Fe5CoPt6 (Immm)
functional: r²SCAN
lattice constant a: 3.841 Å
lattice constant b: 7.450 Å
lattice constant c: 11.60 Å
density: 15.10 g/cm³
mean distance to the nearest neighbour: 2.661 Å

B4NP2As (Pmm2), at a pressure of 3 GPa
functional: r²SCAN+D3(BJ)
lattice constant a: 3.072 Å
lattice constant b: 6.586 Å
lattice constant c: 5.355 Å
density: 2.975 g/cm³
mean distance to the nearest neighbour: 1.706 Å
shortest distance from P to its first shell of neighbours: 1.732 Å

LuTaSe4 (P2/c)
functional: r²SCAN
lattice constant a: 6.475 Å
lattice constant b: 6.941 Å
lattice constant c: 6.728 Å
density: 7.579 g/cm³
mean distance to the nearest neighbour: 2.564 Å
β of the conventional cell: 103.2 °

Ag2LiSbTe4 (I-42m)
functional: GGA-PBEsol
lattice constant a: 6.451 Å
lattice constant c: 12.36 Å
density: 5.517 g/cm³
mean distance to the nearest neighbour: 2.738 Å

CoTe (I4/m)
functional: r²SCAN
lattice constant a: 9.078 Å
lattice constant c: 3.722 Å
density: 8.078 g/cm³
mean distance to the nearest neighbour: 2.501 Å
expt.: CoTe (B8, P63/mmc): density = 8.77 g/cm³

ZrTi3Ge2 (Fmm2), +2.4% uniaxial strain along [100]
functional: r²SCAN
lattice constant a: 5.290 Å
lattice constant b: 9.010 Å
lattice constant c: 8.752 Å
density: 6.053 g/cm³
mean distance to the nearest neighbour: 2.682 Å
shortest distance from Ge to its first shell of neighbours: 2.645 Å

WMo8 (I4/mmm)
functional: r²SCAN
lattice constant a: 9.458 Å
lattice constant c: 3.154 Å
density: 11.20 g/cm³
mean distance to the nearest neighbour: 2.730 Å

Sr3N2 (C2/m), +3% uniaxial strain along [100]
functional: r²SCAN
lattice constant a: 16.42 Å
lattice constant b: 4.019 Å
lattice constant c: 9.984 Å
density: 4.481 g/cm³
mean distance to the nearest neighbour: 2.567 Å
shortest distance from N to its first shell of neighbours: 2.529 Å

ordered YNi4Si0.5Ge0.5 (Immm)
functional: r²SCAN
lattice constant a: 5.019 Å
lattice constant b: 7.889 Å
lattice constant c: 8.200 Å
density: 7.652 g/cm³
mean distance to the nearest neighbour: 2.435 Å
shortest distance from Ni to its first shell of neighbours: 2.363 Å

ScAg2O4 (I41/a), +1.5% uniaxial strain along [001]
functional: r²SCAN
lattice constant a: 5.719 Å
lattice constant c: 9.960 Å
density: 6.622 g/cm³
mean distance to the nearest neighbour: 2.082 Å
shortest distance from O to its first shell of neighbours: 2.061 Å
longest distance from O to its first shell of neighbours: 2.368 Å

C2H8IN (C2/m), at a pressure of 3 GPa
functional: r²SCAN+D3(BJ)
lattice constant a: 9.790 Å
lattice constant b: 9.310 Å
lattice constant c: 5.181 Å
density: 2.543 g/cm³
mean distance to the nearest neighbour: 1.184 Å
shortest distance from H to its first shell of neighbours: 1.039 Å

CaTaNO2 (I4/mcm)
functional: r²SCAN
lattice constant a: 5.469 Å
lattice constant c: 8.162 Å
density: 7.265 g/cm³
mean distance to the nearest neighbour: 2.108 Å

Fe3B (I-42m), +1.5% biaxial strain in the (001) plane
functional: GGA-PBEsol
lattice constant a: 8.556 Å
lattice constant c: 4.105 Å
density: 7.885 g/cm³
mean distance to the nearest neighbour: 2.125 Å
shortest distance from B to its first shell of neighbours: 2.112 Å
longest distance from B to its first shell of neighbours: 2.156 Å
expt.: unstrained Fe3B (tetragonal, I-4): density = 7.3 g/cm³ (theoretical density)

ordered Sc0.4In0.2Ga0.4N (I4mm)
functional: r²SCAN
lattice constant a: 3.174 Å
lattice constant c: 21.84 Å
density: 6.251 g/cm³
mean distance to the nearest neighbour: 2.105 Å

ordered Hg0.5Zn0.5S0.5Se0.5 (P6_3mc)
functional: HSE06
lattice constant a: 4.104 Å
lattice constant c: 13.46 Å
density: 6.377 g/cm³
mean distance to the nearest neighbour: 2.434 Å

Sr3Hg2P4 (C2/m), +2% biaxial strain in the (010) plane
functional: r²SCAN
lattice constant a: 16.50 Å
lattice constant b: 4.339 Å
lattice constant c: 6.953 Å
density: 5.683 g/cm³
mean distance to the nearest neighbour: 2.712 Å
shortest distance from P to its first shell of neighbours: 2.241 Å

Co6PtPd (P4/mmm), ε_[110] = +2.4%, uniaxial
functional: GGA-PBEsol
lattice constant a: 3.644 Å
lattice constant c: 7.086 Å
density: 11.56 g/cm³
mean distance to the nearest neighbour: 2.539 Å
shortest distance from Pt to its first shell of neighbours: 2.546 Å
longest distance from Pt to its first shell of neighbours: 2.606 Å

ZrPd6Bi (P4/mmm)
functional: r²SCAN
lattice constant a: 4.044 Å
lattice constant c: 8.135 Å
density: 11.72 g/cm³
mean distance to the nearest neighbour: 2.815 Å

C3H5N9 (P-1), at a pressure of 1.5 GPa
functional: r²SCAN+D3(BJ)
lattice constant a: 4.825 Å
lattice constant b: 5.767 Å
lattice constant c: 11.44 Å
density: 1.848 g/cm³
mean distance to the nearest neighbour: 1.189 Å
shortest distance from H to its first shell of neighbours: 1.018 Å

CO2 (Cmce)
functional: r²SCAN+rVV10
remark: doubtful
lattice constant a: 5.284 Å
lattice constant b: 4.757 Å
lattice constant c: 6.433 Å

MnAl (Pm-3m)
functional: r²SCAN
lattice constant a: 3.026 Å
density: 4.910 g/cm³
mean distance to the nearest neighbour: 2.621 Å
shortest distance from Mn to its first shell of neighbours: 2.621 Å
longest distance from Mn to its first shell of neighbours: 2.621 Å
expt.: a = 2.98 Å (CsCl type); MnAl (τ (L1_0), P4/mmm): density = 5.2 g/cm³

AlB2N2P (P3m1), at a pressure of 6 GPa
functional: HSE06
lattice constant a: 2.935 Å
lattice constant c: 14.69 Å
density: 3.260 g/cm³
mean distance to the nearest neighbour: 1.690 Å
shortest distance from B to its first shell of neighbours: 1.513 Å
longest distance from B to its first shell of neighbours: 1.948 Å

ZnCdHg4S2Se4 (Cm), +1.5% biaxial strain in the (100) plane
functional: r²SCAN
lattice constant a: 7.217 Å
lattice constant b: 12.95 Å
lattice constant c: 7.035 Å
density: 6.873 g/cm³
mean distance to the nearest neighbour: 2.524 Å
shortest distance from S to its first shell of neighbours: 2.343 Å

CsLaSTe (R3m)
functional: HSE06
lattice constant a: 4.517 Å
lattice constant c: 25.57 Å
density: 4.757 g/cm³
mean distance to the nearest neighbour: 3.193 Å

TaMoCo5Pt (Amm2)
functional: GGA-PBEsol
lattice constant a: 4.137 Å
lattice constant b: 5.254 Å
lattice constant c: 8.865 Å
density: 13.21 g/cm³
mean distance to the nearest neighbour: 2.490 Å

SnCd2S2Se (I4mm), ε_biax = +0.75% in the (110) plane
functional: r²SCAN
lattice constant a: 4.013 Å
lattice constant c: 17.04 Å
density: 5.890 g/cm³
mean distance to the nearest neighbour: 2.749 Å
shortest distance from Sn to its first shell of neighbours: 2.724 Å
longest distance from Sn to its first shell of neighbours: 3.072 Å

SrPd2CdAl (I-4m2)
functional: r²SCAN
remark: doubtful: the k-mesh, or the interpolation on it, may be too coarse
lattice constant a: 4.324 Å
lattice constant c: 11.54 Å

Ga2O3 (P6_3/mmc)
functional: GGA-PBEsol
lattice constant a: 3.156 Å
lattice constant c: 11.89 Å
density: 6.069 g/cm³
mean distance to the nearest neighbour: 1.946 Å
expt.: Ga2O3 (α, corundum, R-3c): density = 6.4666 g/cm³

TiGeO4 (I-4)
functional: HSE06
lattice constant a: 5.623 Å
lattice constant c: 8.089 Å
density: 2.396 g/cm³
mean distance to the nearest neighbour: 1.744 Å
shortest distance from O to its first shell of neighbours: 1.734 Å
longest distance from O to its first shell of neighbours: 1.792 Å

ordered Sc4Al0.5In0.5BiN2 (Imm2), ε_biax = +1% in the (001) plane
functional: r²SCAN
lattice constant a: 3.354 Å
lattice constant b: 29.12 Å
lattice constant c: 5.706 Å
density: 5.812 g/cm³
mean distance to the nearest neighbour: 2.450 Å
shortest distance from In to its first shell of neighbours: 3.114 Å

cubic SrTiO3 (Pm-3m), +2.4% biaxial strain in the (111) plane
functional: GGA-PBEsol
lattice constant a: 3.935 Å
density: 5.005 g/cm³
mean distance to the nearest neighbour: 2.123 Å
shortest distance from Ti to its first shell of neighbours: 1.968 Å
longest distance from Ti to its first shell of neighbours: 1.968 Å
strain normal to the (111) plane: -1.458 %
expt.: unstrained SrTiO3 (Pm-3m): density = 5.122 g/cm³ (293 K); unstrained SrTiO3 (cubic perovskite, Pm-3m): a = 3.9 Å (ceramic, 298 K, powder XRD)

LuMn2Sn2 (I4/mmm)
functional: GGA-PBEsol
remark: not the ground state
lattice constant a: 4.013 Å
lattice constant c: 11.99 Å
density: 8.982 g/cm³
mean distance to the nearest neighbour: 2.685 Å